DFT results

| Formula | Space group | Case | Theory | Bulk modulus [GPa] | experimental value |
|---|---|---|---|---|---|
| Cd1 Pb2 Se1 Te2 | P3m1 | 3 GPa | PET-OMAD-S (machine-learned potential) | 61 | - |
| Al1 As2 Sc1 | P4/mmm | - | LDA | 91 | - |
| bcc Mo | - | - | LDA | 302 | bulk modulus = 272.5 GPa (bcc) |
| S8 Sn1 Ti3 | P-4 | - | SevenNet-0 (machine-learned potential) | 5 | - |
| Co3 Mn1 | Pm-3m | - | PET-OMat-S (machine-learned potential) | 111 | - |
| Al1 In1 S3 | R-3c | - | MACE-MPA-0 (machine-learned potential) | 76 | - |
| Br4 Ca1 Cd1 | C2/m | using the CaCdCl<sub>4</sub> cell parameters | PBE+D3(BJ) | 48 | - |
| Ba2 Ga1 O6 Sb1 | P4/mmm | - | LDA | 158 | - |
| ordered Hf<sub>0.5</sub>Ti<sub>0.5</sub>S<sub>2</sub> | P-3m1 | - | PET-OMat-S+D3(BJ) (machine-learned potential) | 42 | - |
| Ca3 F8 Pb1 | P4/mmm | - | PET-MAD-S 1.6 (machine-learned potential) | 81 | - |
| N4 Nb2 Ta1 Zr1 | P3m1 | - | SevenNet-l3i5 (machine-learned potential) | 315 | - |
| Fe1 Lu1 Ni1 O4 | R3m | - | PET-OMat-S (machine-learned potential) | 151 | - |